Calculated properties

When GeSiO4 (space group Cmmm) (+2% uniaxial strain along [100], other dimensions held) is calculated with PBE, the E_strain is 5.103 meV/atom and the longitudinal stress in uniaxial tension (+) or compression (−) is 9.337 GPa.